DFT results

BaSrHf2O6 [P4/mmm], +2% biaxial strain in the (001) plane, other dimensions held
functional: DFT-PBE
conduction-band effective mass: 0.50 m_0

defect chalcopyrite HgGa2S4
functional: DFT-PBEsol
conduction-band effective mass: 0.18 m_0

GaS, two-dimensional crystal
functional: DFT (LDA)
conduction-band effective mass: 0.51 m_0

27R-SiC [R3m], +2% biaxial strain in the (0001) plane
functional: GFN1-xTB (tight binding)
conduction-band effective mass: 0.60 m_0
lab value: unstrained SiC (phase not stated): electron mass = 0.6 m_e (mean value)